Calculated properties

At the DFT (PBEsol) level, InI (space group Cmcm) (at 1 GPa) shows a distance from I to its farthest first-shell neighbor of 3.345 Å and a volume strain ε_V of -4.135 %.